Compound  System  Functional  Remark  Result
amorphous Ga-Zn oxide (Ga:Zn = 5:1)  O atom (neighbours Ga at 1.90 Å (which has 6 O), Ga at 1.92 Å (5 O), Zn at 2.09 Å (4 O), Ga at 2.13 Å (6 O)), defect-free, quenched sample 7, 1 eV broadening, energy scale calibrated to ZnO's measured peak  LAK with a full core hole on r²SCAN geometries  such values missed their lab check; a learned potential made the glass  O K-edge onset energy (σ = 0.25 Mb) 532.66 eV; O K-edge absorption centroid position in the 528–548 eV window 539.12 eV; photon energy of the 1st of 2 absorption maxima at the oxygen K edge 534.7 eV; O K-edge absorption peak energy (2nd of 2 peaks) 540.1 eV
amorphous In$_2$O$_3$  O atom (neighbours In at 2.15 Å (which has 5 O), In at 2.16 Å (6 O), In at 2.25 Å (4 O), In at 2.34 Å (5 O); 2.33 Å from the defect) at an O vacancy (charge 0; the missing O was bonded to 4 In; nearest metals In at 1.7 Å, In at 2.2 Å, In at 2.3 Å, In at 2.6 Å and In at 3.8 Å), 1 eV line broadening, absolute energy scale set by the measured peak of ZnO  LAK with a full core hole on r²SCAN geometries  such values missed their lab check; a learned potential made the glass; it may ionize in a larger cell; includes a lasting rearrangement of the glass  O K-edge onset energy (σ = 0.25 Mb) 531.01 eV; O K-edge absorption centroid position in the 528–548 eV window 537.85 eV; photon energy of the 1st of 2 absorption maxima at the oxygen K edge 533.8 eV; O K-edge absorption peak energy (2nd of 2 peaks) 539.4 eV
low-density amorphous InGaZnO$_4$ (4.75 g/cm³)  O atom (neighbours Ga at 1.83 Å (which has 4 O), Ga at 1.87 Å (4 O), Zn at 2.06 Å (4 O)), pristine, quenched model 5, 1 eV broadening, energies calibrated against the measured ZnO peak  r²SCAN with half a core hole  such values missed their lab check; a learned potential made the glass  O K-edge onset energy (σ = 0.25 Mb) 532.37 eV; O K-edge absorption centroid position in the 528–548 eV window 538.94 eV; photon energy of the 1st of 2 absorption maxima at the oxygen K edge 535.6 eV; O K-edge absorption peak energy (2nd of 2 peaks) 540.1 eV
amorphous indium gallium zinc oxide with an atomic ratio of In:Ga:Zn = 1:4:1  O atom (neighbours Ga at 1.87 Å (which has 5 O), Ga at 1.92 Å (5 O), In at 2.10 Å (5 O)), pristine, quenched model 8, 1 eV broadening, energies calibrated against the measured ZnO peak  r²SCAN with a full core hole  such values missed their lab check; a learned potential made the glass  O K-edge onset energy (σ = 0.25 Mb) 532.60 eV; O K-edge absorption centroid position in the 528–548 eV window 538.72 eV; photon energy of the 1st of 2 absorption maxima at the oxygen K edge 535.4 eV; O K-edge absorption peak energy (2nd of 2 peaks) 538.5 eV
indium gallium oxide (amorphous, 1 In per 2 Ga)  O atom (neighbours Ga at 1.85 Å (which has 5 O), Ga at 1.94 Å (5 O), In at 2.14 Å (6 O)), pristine, quenched model 3, 1 eV broadening, energies calibrated against the measured ZnO peak  r²SCAN with half a core hole  such values missed their lab check; a learned potential made the glass  O K-edge onset energy (σ = 0.25 Mb) 532.10 eV; O K-edge absorption centroid position in the 528–548 eV window 539.16 eV; photon energy of the 1st of 3 absorption maxima at the oxygen K edge 534.3 eV; O K-edge absorption peak energy (2nd of 3 peaks) 540.3 eV; E$_{peak}$ (O K-edge absorption, peak 3 of 3) 543.4 eV
amorphous In-Zn oxide (In:Zn = 1:2)  O atom (of a hydroxyl; neighbours Zn at 1.92 Å (which has 4 O), Zn at 2.02 Å (4 O), In at 2.34 Å (6 O); H at 1.031 Å; 1.03 Å from the defect) at interstitial H (charge +1; as a hydroxyl; nearest metals Zn at 2.3 Å, Zn at 2.4 Å, Zn at 2.5 Å, In at 2.6 Å and Zn at 2.7 Å), 1 eV broadening, energy scale calibrated to ZnO's measured peak  LAK with a full core hole on r²SCAN geometries  such values missed their lab check; a learned potential made the glass; includes a lasting rearrangement of the glass  O K-edge onset energy (σ = 0.25 Mb) 533.49 eV; O K-edge absorption centroid position in the 528–548 eV window 539.51 eV; photon energy of the 1st of 2 absorption maxima at the oxygen K edge 536.2 eV; O K-edge absorption peak energy (2nd of 2 peaks) 540.0 eV
indium gallium oxide (amorphous, 2 In per 1 Ga)  O atom (neighbours In at 2.08 Å (which has 6 O), In at 2.11 Å (6 O), In at 2.26 Å (7 O)), pristine, quenched model 2, 1 eV broadening, energies calibrated against the measured ZnO peak  LAK with a full core hole on r²SCAN geometries  such values missed their lab check; a learned potential made the glass  O K-edge onset energy (σ = 0.25 Mb) 531.19 eV; O K-edge absorption centroid position in the 528–548 eV window 538.22 eV; photon energy of the 1st of 4 absorption maxima at the oxygen K edge 532.9 eV; O K-edge absorption peak energy (2nd of 4 peaks) 535.9 eV; E$_{peak}$ (O K-edge absorption, peak 3 of 4) 539.3 eV; energy of the 4th of 4 peaks in the oxygen K-edge X-ray absorption spectrum 546.3 eV
indium gallium oxide (amorphous, 1 In per 5 Ga)  O atom (neighbours Ga at 1.86 Å (which has 4 O), Ga at 1.87 Å (4 O), In at 2.17 Å (6 O)), pristine, quenched model 8, 1 eV broadening, energies calibrated against the measured ZnO peak  r²SCAN with half a core hole  such values missed their lab check; a learned potential made the glass  O K-edge onset energy (σ = 0.25 Mb) 532.44 eV; O K-edge absorption centroid position in the 528–548 eV window 539.12 eV; photon energy of the 1st of 4 absorption maxima at the oxygen K edge 534.3 eV; O K-edge absorption peak energy (2nd of 4 peaks) 538.3 eV; E$_{peak}$ (O K-edge absorption, peak 3 of 4) 539.9 eV; energy of the 4th of 4 peaks in the oxygen K-edge X-ray absorption spectrum 544.4 eV
amorphous indium gallium zinc oxide with an atomic ratio of In:Ga:Zn = 3:2:1  O atom (neighbours Ga at 1.92 Å (which has 4 O), Ga at 1.96 Å (4 O), Ga at 1.97 Å (4 O), In at 2.45 Å (6 O); 2.22 Å from the defect) at an O vacancy (charge +2; the missing O was bonded to 1 In and 2 Ga; nearest metals Ga at 1.9 Å, Ga at 2.1 Å, In at 2.1 Å, In at 3.3 Å and Ga at 3.5 Å), 1 eV line broadening, absolute energy scale set by the measured peak of ZnO  LAK with a full core hole on r²SCAN geometries  such values missed their lab check; a learned potential made the glass; includes a lasting rearrangement of the glass  O K-edge onset energy (σ = 0.25 Mb) 532.60 eV; O K-edge absorption centroid position in the 528–548 eV window 538.60 eV; photon energy of the 1st of 4 absorption maxima at the oxygen K edge 534.5 eV; O K-edge absorption peak energy (2nd of 4 peaks) 536.9 eV; E$_{peak}$ (O K-edge absorption, peak 3 of 4) 543.0 eV; energy of the 4th of 4 peaks in the oxygen K-edge X-ray absorption spectrum 545.8 eV
indium gallium oxide (amorphous, 3 In per 1 Ga)  O atom (neighbours In at 2.06 Å (which has 6 O), In at 2.11 Å (6 O), In at 2.20 Å (6 O), In at 2.27 Å (5 O)), pristine, quenched model 5, 1 eV broadening, energies calibrated against the measured ZnO peak  r²SCAN with a full core hole  such values missed their lab check; a learned potential made the glass  O K-edge onset energy (σ = 0.25 Mb) 532.03 eV; O K-edge absorption centroid position in the 528–548 eV window 538.35 eV; photon energy of the 1st of 2 absorption maxima at the oxygen K edge 534.0 eV; O K-edge absorption peak energy (2nd of 2 peaks) 537.0 eV
amorphous indium gallium zinc oxide with an atomic ratio of In:Ga:Zn = 1:3:2  O atom (neighbours Ga at 1.84 Å (which has 4 O), Ga at 1.90 Å (5 O), In at 2.11 Å (5 O); 2.9 Å from the defect) at an O vacancy (charge +2; the missing O was bonded to 2 Ga and 1 Zn; nearest metals Ga at 1.9 Å, Zn at 2.6 Å, Ga at 2.6 Å, Ga at 3.3 Å and Zn at 3.4 Å), 1 eV line broadening, absolute energy scale set by the measured peak of ZnO  r²SCAN with a full core hole  such values missed their lab check; a learned potential made the glass  O K-edge onset energy (σ = 0.25 Mb) 532.22 eV; O K-edge absorption centroid position in the 528–548 eV window 538.64 eV; photon energy of the 1st of 5 absorption maxima at the oxygen K edge 533.9 eV; O K-edge absorption peak energy (2nd of 5 peaks) 536.5 eV; E$_{peak}$ (O K-edge absorption, peak 3 of 5) 539.8 eV; energy of the 4th of 5 peaks in the oxygen K-edge X-ray absorption spectrum 542.3 eV
gallium zinc oxide (amorphous, 2 Ga per 1 Zn)  O atom (of a hydroxyl; neighbours Ga at 1.85 Å (which has 4 O), Ga at 1.87 Å (4 O); H at 1.053 Å; 1.05 Å from the defect) at interstitial H (charge +1; as a hydroxyl; nearest metals Ga at 2.2 Å, Ga at 2.4 Å, Ga at 2.6 Å, Ga at 3.1 Å and Zn at 3.3 Å), 1 eV line broadening, absolute energy scale set by the measured peak of ZnO  r²SCAN with half a core hole  such values missed their lab check; a learned potential made the glass  O K-edge onset energy (σ = 0.25 Mb) 534.05 eV; O K-edge absorption centroid position in the 528–548 eV window 540.72 eV; photon energy of the 1st of 3 absorption maxima at the oxygen K edge 538.1 eV; O K-edge absorption peak energy (2nd of 3 peaks) 540.3 eV; E$_{peak}$ (O K-edge absorption, peak 3 of 3) 542.0 eV